crystal	case	method	remark	transition level above valence band of amorphous HfO2 (+3/+2) [eV]
V_O with 2 added H near the a-HfO2/a-SiO2 interface	z = 2.7 Å into amorphous HfO2, with z = 0 at interface 1	r²SCAN	one site in one model; a metastable level in HSE06; the glass itself may hold the carrier; the passivant doesn't stay bonded at the defect; the same calculation in HSE06 missed its lab check	0.43